DFT results

[r²SCAN+U+rVV10] MoI3 in R-3: total magnetic moment per atom = 0.75 μB per atom
[GGA-PBE] Er3Mo2B10 in P2/m (remark: 4f moments left out): total magnetic moment per atom = 0.00 μB per atom
[r²SCAN] CaGdZn2Ge2 in P-3m1: calculated energy gap = 0.00 eV
[r²SCAN] Th2AsON in P3m1: ρ = 9.48 g/cc, cohesive energy per atom = 7.02 eV/atom